MoSi$_{3}$C$_{4}$ [Cm], neutral Si vacancy (VSi) (site 3 of 6), 32-atom cell by GFN1-xTB (tight binding) → density of states within about 0.4 eV of the Fermi energy 0.365 states/eV per atom
LiC$_{6}$ [P6/mmm], neutral Li vacancy (VLi), under -3% of biaxial strain in the (0001) plane, 42-atom cell by PW91 → density of states within about 0.4 eV of the Fermi energy 0.161 states/eV per atom
AlB2-type zirconium diboride, neutral Zr vacancy (VZr), 24-atom cell by GGA-PBEsol → density of states within about 0.4 eV of the Fermi energy 0.187 states/eV per atom
C15 Laves phase BaPd2 [Fd-3m], neutral N interstitial, 24-atom cell by revTPSS (remark: doubtful) → density of states within about 0.4 eV of the Fermi energy 0.315 states/eV per atom